{"formula": "AlB3P4", "sg": "R3m", "xc": "r2SCAN", "lattice constant a [Å]": 3.352, "lattice constant c [Å]": 33.77, "density [g/cm³]": 2.779, "mean distance to the nearest neighbour [Å]": 2.009}
{"formula": "BaSn2N2", "sg": "R-3m", "xc": "vdW-DF2", "remark": "doubtful: it relaxed to a cell whose proportions differ from the given one's by over 8%", "bulk modulus [GPa]": 31}
{"formula": "CdHg3S2Te2", "sg": "R3m", "xc": "PBEsol", "lowest optical phonon at the zone centre (negative if imaginary) [cm⁻¹]": 18.28}
{"formula": "Sr2Mg2PdPtSi4", "sg": "C222", "case": "+1.5% biaxial strain in the (100) plane", "xc": "PBEsol", "density of states within about 0.2 eV of the Fermi level [states/eV per atom]": 0.324, "energy relative to the unstrained cell [meV/atom]": 4.567, "mean in-plane stress, positive in tension [GPa]": 2.568}
{"formula": "CsLu2F7", "sg": "Cmmm", "xc": "SevenNet-0 (machine-learned potential)", "energy of formation [eV per atom]": -3.92}
{"formula": "CaB2ZrS3O3", "sg": "P1", "xc": "r2SCAN+D3(BJ)", "hole mass (harmonic mean over directions) [m_e]": 1.258}
{"formula": "Ca2CoNiN2", "sg": "Pmmm", "xc": "HSE06", "computed band gap [eV]": 0.00}
{"formula": "Ag2HgCl2Br2", "sg": "C2", "case": "+1.12% shear strain between [001] and [010]", "xc": "HSE06", "computed smallest direct gap [eV]": 2.553}